First-principles data

With ωB97M-V/SMD//B3LYP-D4, we obtain for the aqueous oxidation of the Si-Si bond of SiH-Si under the dimer of a nine-atom cage cut from Si(100) and capped with H (a cluster model of silicon) by H2O2 (microsolvated by 3 additional H2O, c(etchant) = 1 mol/L, oxidation in multiple steps) (remark: this method missed its lab check) a ΔE_elec of the reactant complex vs. separated reactants of -24.5 kJ/mol, a relative electronic energy of TS1 (Si–O formation and 2 H transfers, separated reactants taken as zero) of 47.9 kJ/mol, an electronic energy of the intermediate relative to the separated reactants (with the bond whole) of 46.0 kJ/mol, an electronic energy of the second transition state relative to the separated reactants (Si-O forms, Si-Si breaks, O-O breaks and 2 H transfers) of 82.4 kJ/mol and an electronic energy of the product complex relative to the isolated reactants of -508.0 kJ/mol.

With ωB97M-V//ωB97X-D3(BJ), we obtain for the gas-phase dissociative ionization e⁻ + GeMe3(NHtBu) → GeMe2(NHtBu) + CH3⁺ + 2 e⁻ (remark: not checked against measurements) a thermodynamic threshold (T = 0 K) of 13.05 eV.

With PBE0-D3(BJ)//ωB97X-D3(BJ), we obtain for gaseous Mg(SMe)2 (name: bis(methanethiolato)magnesium) (remark: not checked against measurements) a vertical ionisation energy (VIE) of 8.32 eV, an adiabatic ionization potential of 8.26 eV, an EA_vert of 0.20 eV, an adiabatic electron affinity of 0.97 eV and a VDE (anion) of 1.62 eV.

With r2SCAN+rVV10, we obtain for the reaction Ru(dmbd)(CO)3 → C9H9O3Ru* + H* (by C-H scission; Ru(dmbd)(CO)3 = tricarbonyl(2,3-dimethylbutadiene)ruthenium) at a full inhibitor layer of 3-hexyne (bound by hexyne → C6H9* + ½ H2; 3.2 per nm²), less one molecule per cell, on bare (0001) face of ruthenium (slab cell with a surface area of 1.57 nm²) (remark: not checked against measurements) a transition-state energy relative to the separated reactants of 0.73 eV, an activation barrier from the adsorbed state of 1.28 eV and a change in transition-state energy due to the inhibitor (inhibited − uninhibited, most favorable site on each) of 4.59 eV.

With r2SCAN+rVV10, we obtain for a shorted MIM capacitor with a wurtzite GaN(0001) dielectric and Pd(111) electrodes (single-domain film of 8 cation layers, sharp interfaces, fcc Pd electrodes strained to the film lattice, layer 1 at the interface P points away from) (remark: not checked against measurements) a layer-resolved density of states at E_F for cation layer 1 of 0.039 per eV per cation, a layer-resolved density of states at E_F for cation layer 2 of 0.0060 per eV per cation, a layer-resolved density of states at E_F for cation layer 3 of 0.0011 per eV per cation, a layer-resolved density of states at E_F for cation layer 4 of 0.00029 per eV per cation, a layer-resolved density of states at E_F for cation layer 5 of 0.00059 per eV per cation and a layer-resolved density of states at E_F for cation layer 6 of 0.0030 per eV per cation.

With LAK ΔSCF on r2SCAN geometries, we obtain for the nearest metal to an H on metal at an O vacancy holding one H (charge -1; with two electrons trapped on metals) in amorphous InGaZnO4 of low density (4.75 g/cm³) (remark: not checked against measurements; a learned potential made the glass; without the cell's charged background, about 0.2 eV higher per unit of positive charge; some sites may ionize in a larger cell; most sites are probably less stable than at charge +1) a mean Zn 2p core-level binding-energy shift over 4 Zn sites (relative to the Zn mean in the defect-free film) of -0.19 eV, a lowest Zn 2p binding energy shift among 4 Zn sites with respect to the Zn average in the defect-free film of -0.80 eV and a ΔBE(Zn 2p) relative to the Zn mean in the defect-free film (max of 4 Zn sites) of 0.27 eV.

With GGA-PBEsol, we obtain for rutile-type TiO2 ((111) film at -2% biaxial strain, space group Cm, the ideal rutile cell's axes a ≤ b) (remark: the same calculation in PBEsol on the r2SCAN+rVV10 structure missed its lab check; its symmetry isn't settled) an ε_∞ along a of 7.45, an ε_∞ along b of 7.45 and an electronic (ion-clamped) permittivity along c of 8.69.

Calculations on the reaction Rh(CH3)Cl2* + H* → RhCl2* + CH4* on the Rh(111) surface with r2SCAN+rVV10//rev-vdW-DF2 (remark: the same calculation in rev-vdW-DF2 missed its lab check; the slab's lower magnetic state isn't used) yield a barrier height from the separately adsorbed reactants of 0.70 eV.

With LC-ωPBE + transition-state theory with a kT/h prefactor, we obtain for a near-interface Si dangling bond backed by three Si, HfO2 on Si(001) (0.6 Å into the Si from interface 1, the upper (001) face of Si against HfO2, total charge 0, reaction: Si• + H2 → Si-H + H) (remark: one path at one site in one model; the released atom ends up bonded, not free; the same calculation in HSE06 missed its lab check) a log₁₀ of the forward reaction rate (s⁻¹) including zero-point energy at 125 °C of 1.1, a log₁₀ of the forward reaction rate (s⁻¹) including zero-point energy at 400 °C of 6.2, a log10 of the reverse-reaction rate per second with zero-point vibrational energy correction, 125 °C of 5.5 and a log10 of the reverse-reaction rate per second with zero-point vibrational energy correction, 400 °C of 8.7.

Calculations on Zr(NEtMe)4 adsorbed on β-Si3N4(0001) with 6.0 F and 6.0 NH per nm² (coverage 0.67 per nm², intact) with RPBE-D3//r2SCAN+rVV10 (remark: not checked against measurements) yield an E_ad (negative values indicate attraction to the surface) of -0.72 eV.

With PBEsol ΔSCF on r2SCAN+rVV10 geometries, we obtain for a Ga atom (bonded to 3 Cl, and to Ni of the surface) of intact adsorbed GaCl3 on bare NiAl (110) substrate (adsorbed at a surface density of 1.08 × 10¹⁴ per cm²) (remark: its lab check passed, but had no case like this; its calibration, in a metal, may not carry over; at best metastable, as a reacted form is lower) a Ga 2p3/2 core-level binding energy (CLBE, Fermi-level reference, aligned to one measured peak) of 1117.01 eV.

With DD-RSH-CAM, we obtain for interstitial C in tetragonal BaTiO3 (space group P4mm) (remark: the perfect host is probably unstable at 0 K; a charge may not be stable; a lower state may be missing; this method missed its lab check) an ε(-1/-2) − E_v of 4.07 eV and an E_c − ε(-1/-2) of 0.29 eV.

With LAK on r2SCAN geometries, we obtain for a Ga atom (bonded to 6 O; to 5 O without the defect; 3.67 Å from the defect) at an O vacancy holding one H (charge -1; as H on metal; the missing O was bonded to 3 Ga; nearest metals Ga at 1.4 Å, Zn at 2.0 Å, Ga at 2.3 Å, Zn at 3.0 Å and Ga at 3.2 Å) in In-Ga-Zn oxide (amorphous, 1:2:1 metal atomic ratio) (remark: such values missed their lab check; a learned potential made the glass; metals trap two of the electrons, and in HSE06 such forms are almost never as stable as charge +1) a quadrupole interaction constant C_Q of the ⁷¹Ga nucleus of 16.3 MHz.

Calculations on atomic F adsorbed on α-cristobalite SiO2(101) with 4.9 NH2 per nm² (coverage 0.61 per nm², reacted: HF (with H from the surface, unbound)) with rev-vdW-DF2//r2SCAN+rVV10 (remark: not checked against measurements; the surface is metastable, as it has a lower form; other products may be lower) yield a ΔE_ads, reactive, from the gas phase (exothermic < 0) of -1.93 eV.

Calculations on Re_Zr in monoclinic O2Zr (N↑ − N↓ equivalent to 1 μB at q = -4 and 0 μB at q = -5) with HISS (remark: one charge is never the lowest (negative U); an unsure charge correction; such barriers missed their lab check, and real ones can be far lower) yield a classical electron-capture energy barrier from the crossing of the configuration-coordinate curves, initial charge -4 of 0.03 eV and a Marcus-theory energy barrier to electron capture, initial charge -4 of 0.03 eV.

Calculations on AlMe3 adsorbed on GaN(10-10), with one OH on each top Ga and one H on each top N (not dissociated, surface concentration 1.01E14 cm-2) with HSE06-D3//r2SCAN+rVV10 (remark: not checked against measurements) yield an energy of adsorption from one-half of an isolated hexamethyldialuminum molecule of -1.03 eV.

With r2SCAN+rVV10, we obtain for an isolated ruthenium adatom on the (111) surface of iridium subjected to 1.5% tensile biaxial strain (remark: not checked against measurements; functionals disagree on its spin) an adatom migration barrier for hopping in the most favourable direction of 0.295 eV.

Calculations on Mo impurity in hexagonal Si3Ti5 (space group P63/mcm) (element-rich limits at μ_i = μ_i(pure element) or where a vacancy formation energy reaches zero, other compounds neglected) with PBEsol on r2SCAN geometries (remark: the same calculation in r2SCAN missed its lab check; this route is in doubt) yield an equilibrium activation energy Q for diffusion via Ti vacancies in the Ti-rich limit, measured from its lowest-energy site of 6.06 eV and an activation energy for Ti-vacancy-mediated diffusion at equilibrium under Si-rich conditions, referenced to the most stable site of 4.72 eV.

Calculations on the isolated neutral K–Sc diatomic system (lowest-energy electronic solution found) with scalar-relativistic r2SCAN yield an energy gap between the two lowest electronic configurations found at 1.3 Å of 0.01 eV, an energy gap between the two lowest electronic configurations found at 1.4 Å of 0.09 eV, an energy gap between the two lowest electronic configurations found at 1.5 Å of 0.14 eV, an energy gap between the two lowest electronic configurations found at 1.6 Å of 0.19 eV, an energy gap between the two lowest electronic configurations found at 1.8 Å of 0.29 eV and an energy gap between the two lowest electronic configurations found at 2 Å of 0.42 eV.

Calculations on α-PbO2-type TiO2 with 2 W for Ti and 1 Ti vacancy in 8 formula units (lowest in energy of the arrangements tried, cell shape and volume relaxed) with GGA-PBEsol (remark: the same calculation in r2SCAN+rVV10 missed its lab check; these methods wrongly put other TiO2 phases below rutile; the α-PbO2-type cell's phonons weren't tested) yield a total energy with respect to the rutile phase of 32.9 meV per formula unit.

Calculations on a 5-atom Cu nanocluster on W(110) with O occupying threefold hollows in a (2×1) superstructure at 50% of a monolayer (lowest-energy isomer identified, without surface reaction) with r2SCAN+rVV10 (remark: this method missed its lab check; a larger cell may hold a lower, longer shape; rests on an intact structure that is metastable against reacting with the surface) yield an energy per atom to break the cluster up completely into isolated adatoms on the surface of 0.15 eV, a detachment energy of one atom to an isolated adatom of 0.06 eV, an energy per metal atom referenced to the bulk phase of the metal of 0.80 eV, an E_bind per atom, free-atom reference (positive = stable) of 3.34 eV and an energy required to break up into separate 3- and 2-atom clusters on the surface of -0.38 eV.

Calculations on the MoF/Mo(111) adsorption system with rev-vdW-DF2 yield a net charge of the adsorbed species by Bader analysis of -0.50 e, a Δφ on adsorption at 1.2 nm² per adsorbate of 0.19 eV and an upper end of the adsorbate's harmonic vibrational spectrum of 433 cm⁻¹.

Calculations on Ga on As's site at the As core of the 90° Shockley partial in GaAs (space group F-43m) (Burgers vector 1/6⟨112⟩, line along ⟨110⟩, glide plane (111), core structure: glide set, with the double-period reconstruction, one defect per 16.0 Å of line) with HSE06 on r2SCAN geometries (remark: the same calculation in r2SCAN missed its lab check in Si; includes the potential of a charged line, which depends on the cell) yield an E_b to the dislocation (E_b > 0 attractive), E_F − E_VBM = 0.25 eV of 1.68 eV and an E_b to the dislocation (E_b > 0 attractive), E_F − E_VBM = 1.11 eV of 1.97 eV.

Calculations on antipolar orthorhombic (Pbca) HfO2 with Ba on 3.12% of the cation sites and compensating vacancies on 1.56% of the O sites (clamped to the polar phase's (001) plane at -2% biaxial strain, in its own lowest orientation, one quasi-random Hf31BaO63 cell) with r2SCAN+rVV10 yield a V/N_cation of 33.26 Å3 and an in-plane film stress, averaged over the two in-plane directions (tensile > 0) of 0.0 GPa.

With transition-state theory on rev-vdW-DF2//r2SCAN+rVV10, we obtain for the reaction O-H* + MoO2Br2 → O-MoOBr2(OH)* on model native oxide of Mo: a-MoO3, 4.1 OH nm⁻² (surface cell area 1.46 nm², p = 10 Pa) (remark: this method missed its lab check on sticking probabilities; an upper limit; from a constrained structure, not a true saddle; one patch of a glass that a learned potential made; with estimated vibrations) a log10(k/s⁻¹) from the adsorbed state at 250 °C of 8.1.

With r2SCAN+rVV10, we obtain for an individual H2 molecule on an unsupported graphene monolayer containing a single-ring six-vacancy cluster with 6 O_C substitutions on its rim (at the maximum of the minimum-energy path through the sheet) a hole enlargement (displacement away from the guest in the sheet plane, averaged over the nearest atoms) of 0.00 Å, a largest sheet-atom displacement of 0.00 Å, an energy cost of deforming the sheet of 0.00 eV and a total magnetic moment of 0.00 μB.

Calculations on an In atom (bonded to 5 O at 2.03 to 2.21 Å) in In-Ga-Zn oxide (amorphous, 4:2:3 metal atomic ratio) (quenched structure 5, no defects) with LAK on r2SCAN geometries (remark: such values missed their lab check, which had only other elements; a learned potential made the glass) yield a ¹¹⁵In C_Q of -219 MHz.

Calculations on Si–Si bond breaking by HF attack on Si(SiH3)F2-SiH3 in water (cluster model for Si) (6 additional explicit H₂O, etchant at 1 mol L⁻¹, associative reaction path) with ωB97M-V/C-PCM//B3LYP-D4 (remark: this method missed its lab check; B3LYP-D4 and ωB97M-V disagree, so the saddle may be misplaced) yield a Gibbs energy of activation at 25 °C taken as the largest increase from the reactants or any preceding minimum of 88.0 kJ/mol and a log10 k (Eyring, per bond, k in s⁻¹, 25 °C, 1 M etchant) of -2.6.

With rev-vdW-DF2, we obtain for the dissociation of CHCCH* into CHC* and CH* on the Ni/Si-terminated NiSi(111) surface precovered with 10.4 Si atoms per nm² (lateral cell area: 1.16 nm²) (remark: the surface itself rearranges) a d(C–C) at the saddle point for the bond being cleaved of 3.16 Å, a TS imaginary mode frequency with a frozen slab (absolute value) of 33 cm⁻¹, a net Bader charge on the adsorbate in the activated complex of -3.91 e and a ZPE correction to the forward barrier of -0.12 eV.

Calculations on the reaction InMe3 → InMe2* + Me* (InMe3 = trimethylindium) on OH-terminated amorphous Al2O3 (7.2 OH nm⁻²) (surface cell area 1.11 nm², p = 10 Pa) with transition-state theory on HSE06-D3(BJ)//r2SCAN+rVV10 (remark: r2SCAN+rVV10 missed its lab check on sticking probabilities; includes a surface proton's move; one patch of a glass that a learned potential made; the product can fall back, so it assumes a further step that takes 1 s; the slab has a lower form; with estimated vibrations) yield a base-10 logarithm of the per-site net rate in s⁻¹ at 150 °C, assuming no competing reactions of -1.1, a base-10 logarithm of the per-site net rate in s⁻¹ at 250 °C, assuming no competing reactions of -3.0, a base-10 logarithm of the per-site net rate in s⁻¹ at 350 °C, assuming no competing reactions of -5.0 and a base-10 logarithm of the per-site net rate in s⁻¹ at 450 °C, assuming no competing reactions of -6.4.

Calculations on the gas-phase dissociative ionization e⁻ + TeMe(NCO) → TeMe + NCO⁺ + 2 e⁻ with CCSD(T)//ωB97X-D3(BJ) (remark: not checked against measurements) yield a thermodynamic threshold (T = 0 K) of 14.26 eV.

Calculations on As_O in monoclinic HfO2 (O site type: 4 × Hf at mean 2.20 Å, spin polarization 0 μB at q = +5 and 1 μB at q = +4, metastable minimum used for q = +5) with DD-r2SCAN (remark: it has rearranged away from the named sites; one charge is never the lowest (negative U); an unsure charge correction; from an extrapolated curve; such barriers missed their lab check, and real ones can be far lower) yield a classical electron-capture energy barrier from the crossing of the configuration-coordinate curves, initial charge +5 of 0.54 eV.